{"formula": "gas-phase ion-pair formation e⁻ + Mo(CO)2(CNMe) → Mo(CO)2⁺ + CNMe⁻ (as loosely held pieces) + e⁻", "case": "CNMe: methyl isocyanide", "xc": "r²SCAN-D4//ωB97X-D3(BJ)", "remark": "not checked against measurements", "thermochemical threshold at 0 K [eV]": 10.11}
{"formula": "clean Ru(0001) surface", "case": "AlCl3 adsorbed on a full inhibitor layer of aniline (bound by aniline → C6H6N* + ½ H2; 1.9 per nm²), cell footprint 1.57 nm²", "xc": "transition-state theory on optB88-vdW//r²SCAN+rVV10", "remark": "not checked against measurements; with estimated vibrations", "Ea(molecular desorption, 250 °C) in the Arrhenius rate law [eV]": 2.40, "decadic logarithm of the molecular desorption rate constant in s⁻¹ at 150 °C": -11.6, "decadic logarithm of the molecular desorption rate constant in s⁻¹ at 250 °C": -6.1, "decadic logarithm of the molecular desorption rate constant in s⁻¹ at 350 °C": -2.4}
{"formula": "gaseous Ru(CO)(PMe3)", "case": "name: carbonyl(trimethylphosphine)ruthenium", "xc": "binary-encounter-Bethe (BEB) theory on Hartree-Fock orbitals with an ωB97M-V threshold", "remark": "not checked against measurements; Hartree-Fock's electronic state may differ from DFT's; a ground state's spin is unsure", "total ionisation cross section σ_ion for 8 eV electrons [Å²]": 0.657, "total ionisation cross section σ_ion for 10 eV electrons [Å²]": 1.80, "total ionisation cross section σ_ion for 12 eV electrons [Å²]": 3.11, "total ionisation cross section σ_ion for 15 eV electrons [Å²]": 5.24, "total ionisation cross section σ_ion for 20 eV electrons [Å²]": 9.81, "total ionisation cross section σ_ion for 30 eV electrons [Å²]": 16.4}
{"formula": "amorphous In-Ga-Zn-O (In:Ga:Zn = 5:1:6)", "case": "Zn atom (neighbours O at 1.85, 1.96, 1.98 and 2.33 Å; nearest metal In at 2.70 Å; 2.7 Å from the defect) at an O vacancy (charge +2; the missing O was bonded to 3 In and 1 Zn; nearest metals In at 2.4 Å, In at 2.5 Å, Zn at 2.7 Å, In at 2.9 Å and Zn at 3.1 Å)", "xc": "LAK on r²SCAN geometries", "remark": "such values missed their lab check; a learned potential made the glass", "zinc-67 quadrupolar coupling C_Q [MHz]": 40.9, "electric-field-gradient (EFG) asymmetry η": 0.51}
{"formula": "gas-phase reaction Pb(OtBu)4 → Pb(OtBu)3 + OtBu", "xc": "r²SCAN-D4//PBE0-D3(BJ)", "remark": "not checked against measurements", "bond dissociation enthalpy (BDE) at 298 K [kJ/mol]": 167.7}
{"formula": "amorphous Al2O3 with 7.2 OH per nm²", "case": "reaction O-H* + WCl5 → O-WCl4* + HCl at a full inhibitor layer of acetylacetone (enol) (bound by Hacac + OH* → C5H7O2* + H2O; 3.6 per nm²), less one molecule per cell,, 1.11 nm² cell", "xc": "HSE06-D3(BJ)//r²SCAN+rVV10", "remark": "not checked against measurements; a product has no bond to the surface, and might desorb; a surface atom is drawn up, over an unknown barrier; one patch of a glass that a learned potential made; the slab has a lower form", "adsorbed-product state energy with respect to the isolated reactants [eV]": -2.11, "ΔE, separated reactants → separated products [eV]": -1.72}
{"formula": "clean Si(001)-2×1", "case": "band of the scissor of PH2 bonded to Si (one mode per cell) at the reacting site after the step PH3(g) → PH2* + H* (at the two atoms of one dimer (bare Si and bare Ge)), 2.4 nm² cell", "xc": "rev-vdW-DF2", "remark": "the product may have lower forms", "band position (harmonic approximation) [cm^-1]": 1043}
{"formula": "ligand-exchange equilibrium [MoO3F(H2O)2]⁻ + HF ⇌ [MoO2F2(OH)(H2O)]⁻ + H2O in water", "xc": "ωB97M-V/SMD//B3LYP-D4 with 12 explicit outer waters", "remark": "not checked against measurements, and ωB97M-V/SMD's mean absolute error on binding constants is 1.8 log units", "log K at 25 °C": 1.4, "standard Gibbs free energy change for the reaction at 25 °C [kJ/mol]": -7.9}
{"formula": "B1 MgO with 1 substitutional Be on the Mg sublattice per 16-formula-unit supercell", "case": "(111) film clamped to the lattice of TiN, space group Cm, pseudocubic axes a ≤ b ≤ c, single domain at 0 K and fixed strain", "xc": "PBEsol", "remark": "the same calculation in r2SCAN+rVV10 missed its lab check; r2SCAN+rVV10 misses the rise in permittivity seen in real (Be,Mg)O films", "mean zero-frequency dielectric permittivity ε(0)": 10.5, "through-thickness static relative permittivity": 10.4, "static dielectric constant ε0 in the a direction": 10.5, "total (electronic + ionic) dielectric constant along b": 10.5, "static relative permittivity along the c axis": 10.5}
{"formula": "pair of neutral N and Au atoms in vacuum", "case": "lowest-lying electronic state obtained", "xc": "scalar-relativistic r²SCAN", "ε_HOMO(R = 0.2 Å) [eV]": -6.62, "ε_HOMO(R = 0.25 Å) [eV]": -6.55, "ε_HOMO(R = 0.3 Å) [eV]": -6.07, "ε_HOMO(R = 0.35 Å) [eV]": -5.73, "ε_HOMO(R = 0.4 Å) [eV]": -5.57, "ε_HOMO(R = 0.45 Å) [eV]": -5.16}
{"formula": "decomposition of adsorbed cyclo[CH(SiH2)CHCHCHCH] to surface-bound cyclopentadienyl and SiH2 on the silicon-terminated (021) face of C49-TiSi2 (lattice constants a < c < b)", "xc": "RPBE//rev-vdW-DF2", "Ea from the adsorbed reactant [eV]": 0.26}
{"formula": "surface step CuO(acac)* → CuO* + acac* on the Cu(111) surface", "case": "acac: acetylacetonate", "xc": "RPBE//rev-vdW-DF2", "remark": "this method puts whole depositions too far uphill", "reaction energy relative to isolated adsorbed species, without coadsorbate interactions [eV]": 0.81}
{"formula": "Si–Si scission of SiH2(SiH3)-SiH3 (a cluster representing silicon) by HF in combination with HCl in aqueous medium", "case": "adduct-free direct pathway, 1 M etchant as a preformed complex, 3 added explicit waters", "xc": "LC-ωPBE-D3(BJ)/SMD//B3LYP-D4", "remark": "this method missed its lab check; the change with temperature is unreliable", "log10 of the Eyring rate constant per bond (s⁻¹) at 80 °C and 1 M preassociated etchant": -9.9}
{"formula": "gaseous Si(iPr)F2⁺", "case": "singlet, cation of: difluoro(isopropyl)silicon", "xc": "ωB97X-D3(BJ)", "vibrational zero-point energy [eV]": 2.741}
{"formula": "gas-phase dissociative electron attachment e⁻ + SiMe2(NH2) → SiMe2 + NH2⁻", "xc": "PBE0-D3(BJ)//ωB97X-D3(BJ)", "remark": "not checked against measurements", "thermochemical threshold at 0 K [eV]": 3.00}
{"formula": "germanium", "case": "B-vacancy complex, at the measured lattice, charge 0, spin 1/2, about Cs symmetry, nucleus: Ge with 4 Ge at 2.44 to 2.47 Å, 4.11 Å from the atom with the most spin, mean of 2 alike", "xc": "r²SCAN on HSE06 geometries", "remark": "sensitive to the k-mesh; rough, as it's sensitive to the k-mesh; the isotropic part lacks core polarization", "isotropic ⁷³Ge hyperfine constant [MHz]": -15.6, "anisotropic ⁷³Ge hyperfine coupling constant b (A∥ = a + 2b) [MHz]": -2.11}